Calculated properties

Formula, Space group, measured, Functional, Elastic Debye temperature [K]
Ce2HfO6, Immm, -, MACE-MPA-0 (machine-learned potential), 408.6
Cu2ZnPbS4, I-42m, -, PET-OMAD-S (machine-learned potential), 260.4
ordered Ta0.5Nb0.5C, "Pmma, no. 51", -, PBEsol, 557.8
ordered Sn0.25Ge0.125Si0.625, "Pm, no. 6", -, GFN1-xTB (tight binding), 316.7
VO2, "Fm-3m, no. 225", VO2 (P21/c): Debye temperature = 750 K, LDA, 768.6
6H-SiC, P63mc, "Debye temperature = 1200 K (6H, 300 K)", revPBE, 1150
In4PAs2Sb, Pm, -, PET-MAD-S 1.6 (machine-learned potential), 225.2
SnSi2O6, "C2, no. 5", -, LDA, 353.6
ordered AlP0.5As0.25Sb0.25, "Cm, no. 8", -, GFN1-xTB (tight binding), 339.1
TlRbH2, "P4/mmm, no. 123", -, vdW-DF-C09, 172.6
CoAgSn2, "P-3m1, no. 164", -, PBE, 239.8
Cs2FBr, "P4/mbm, no. 127", -, vdW-DF-C09, 153.8